Simulation summary

* SrRh3Sn2 [P6/mmm]: DFT-r2SCAN bandwidth of hyperbolic dispersion 0.00 eV, mean interband ε″ (800–2500 nm) 22
* hexagonal LaCuAgZn3 [P-6m2]: DFT-r2SCAN modulus of the copper nuclear quadrupole coupling e²Qq/h 17.5 MHz, highest nuclear quadrupole resonance frequency of copper 8.73 MHz, main component V_zz of the EFG tensor at Ag -6.89 ×10²¹ V/m², η_Q(Ag) 0.00, main component V_zz of the EFG tensor at Zn -3.11 ×10²¹ V/m², η_Q(Zn) 0.27